We ran DFT (r2SCAN) on Ag₂In₅ (C2/m) and found that its density of states within about 0.2 eV of the Fermi level is 0.391 states/eV per atom.